Calculated properties

We ran LAK on r2SCAN geometries on a Zn atom (neighbours O at 1.92, 1.92, 2.09 and 2.32 Å; nearest metal Zn at 2.83 Å; 2.21 Å from the defect) at an O vacancy (charge +1; the missing O was bonded to 1 In, 1 Ga and 2 Zn; nearest metals Ga at 1.9 Å, Zn at 2.2 Å, Zn at 2.3 Å, In at 2.4 Å and Zn at 3.3 Å) in non-crystalline InGaZnO$_4$ (remark: a learned potential made the glass; it may ionize in a larger cell; this form is never the stable one in HSE06) and found that its net s spin on the atom (in its PAW sphere) is 0.005 electrons, its net p spin on the atom (in its PAW sphere) is 0.011 electrons and its net d spin on the atom (in its PAW sphere) is 0.016 electrons.